La$_{2}$Pd$_{2}$Pt$_{5}$Sb (P4/mbm); r2SCAN meta-GGA; CIELAB lightness L*: 80; a* coordinate in CIELAB color space: -2; CIE 1976 b* coordinate: 5; C* value in CIELAB color space: 6